Computed values

With DFT-HSE06, we obtain for NiWO4 in P2/c (+3% biaxial strain in the (100) plane, other dimensions held) (remark: not the ground state) a lowest zone-centre optic mode frequency (negative when imaginary) of 76.50 1/cm. With DFT-PBEsol, we obtain for rhombohedral As2 In5 N3 in R-3m a lowest zone-centre optic mode frequency (negative when imaginary) of 47.47 1/cm. Calculations on rhombohedral F in R-3m (at 6 GPa) with r²SCAN+D3(BJ) yield a lowest zone-centre optic mode frequency (negative when imaginary) of -43.68 1/cm. Calculations on V4Rh4Ga2BiSb in I-4 with DFT-r2SCAN yield a lowest zone-centre optic mode frequency (negative when imaginary) of 78.36 1/cm. With DFT-HSE06, we obtain for hexagonal Ni3 Sn1 in P6_3/mmc (uniaxial strain ∥ [1-100]: -2.4%) a lowest zone-centre optic mode frequency (negative when imaginary) of 101.3 1/cm. With MACE-MPA-0 (machine-learned potential), we obtain for Li2TeO3 in P321 a lowest zone-centre optic mode frequency (negative when imaginary) of -220.1 1/cm. Calculations on rhombohedral Cs3 Cu1 Rb2 Sb2 in R-3m ([0001]–[11-20] shear strain: +3%) with DFT-PBEsol yield a lowest zone-centre optic mode frequency (negative when imaginary) of 32.05 1/cm, an average high-frequency dielectric constant of 7.228 and a directionally averaged long-wavelength refractive index of 2.688. Calculations on orthorhombic Ca2 Ni1 Pd1 Zn1 in Imm2 (biaxial ε∥ = +3%, (001) plane) with DFT-r2SCAN yield a lowest zone-centre optic mode frequency (negative when imaginary) of 97.66 1/cm.